Computed values

compound & system & theory & remark & shortest bond length Co-Co [Å] & longest bond length Co-Co [Å] & shortest bond length Co-C (to the adsorbate) [Å] & longest bond length Co-C (to the adsorbate) [Å] & bond length Co-Mo (to the adsorbate) [Å] \\
\hline
bare (0001)-oriented cobalt surface & surface Co atom (bonded to 9 Co, and to 2 C and Mo of the adsorbate; 0.3 Å above the adsorbate-free surface's top heavy atom) beside intact adsorbed Mo(C6H6)2, coverage 1.19 × 10¹⁴ cm⁻² & r2SCAN+rVV10 & partly dissociated, with a bond stretched by over 18% & 2.42 & 2.61 & 2.22 & 2.24 & 2.77 \\